crystal; space group; case; method; result
monoclinic TaZr₅C₆(111) surface; C2/m, monoclinic; sites: 1; RPA, on RPBE's structures; OH adsorption energy E_ads calculated within the random-phase approximation (RPA) -1.63 eV
tetragonal TaGdNaKO₅(001) surface; P4/nmm, tetragonal; sites: 1; the study of adsorption in the RPA (on RPBE's orbitals and r2SCAN's structures); OH adsorption energy E_ads calculated within the random-phase approximation (RPA) 1.57 eV
orthorhombic BiPd₂Sr₂(112) surface; Immm, orthorhombic; -; RPA, on RPBE's structures; "OH adsorption energy E_ads calculated within the random-phase approximation (RPA) -1.29 eV; adsorption energy ΔE_ads of O at the random-phase approximation (RPA) level -0.14 eV; RPA relative adsorption energy E_ad(O) − E_ad(OH) 1.15 eV"
tetragonal AlZn₃Pt₄(001) surface; I4/mmm, tetragonal; -; RPA, on RPBE's structures; "OH adsorption energy E_ads calculated within the random-phase approximation (RPA) -0.69 eV; adsorption energy ΔE_ads of O at the random-phase approximation (RPA) level 0.81 eV; RPA relative adsorption energy E_ad(O) − E_ad(OH) 1.50 eV"
Zr2CN; R-3m; (10-14) surface, sites: 1; RPA, on RPBE's structures; OH adsorption energy E_ads calculated within the random-phase approximation (RPA) -0.86 eV
triclinic Au₄Pd₇Y(001) surface; P-1, triclinic; -; RPA, on RPBE's structures; OH adsorption energy E_ads calculated within the random-phase approximation (RPA) 0.82 eV